an As vacancy with added S near the interface of Al2O3 on As-terminated In0.5Ga0.5As(001), 1.1 Å into the In0.5Ga0.5As from interface 1, the upper As-terminated (001) face of In0.5Ga0.5As against Al2O3 by r²SCAN (remark: one site in one model; not checked against measurements) -> binding energy (positive if bound) relative to a free S atom (charge +1 before and after) 5.44 eV, binding energy (positive if bound) relative to a free S atom (Fermi level at the VBM of In0.5Ga0.5As) 5.44 eV, binding energy (positive if bound) relative to a free S atom (Fermi level at mid-gap of In0.5Ga0.5As) 5.44 eV, binding energy (positive if bound) relative to a free S atom (Fermi level at the CBM of In0.5Ga0.5As) 5.44 eV